| Compound | System | Theory | Remark | Energy of mixing from PdNb2S6 and PdNb2Se6 as such sheets [meV/atom] |
|---|---|---|---|---|
| PdNb2Se3S3 | sheet | DFT (r2SCAN) | doubtful: it includes the strain energy of another functional's geometry | -1.691 |
| PdNb2Se5S | sheet | PW91 | doubtful: it includes the strain energy of another functional's geometry | -1.133 |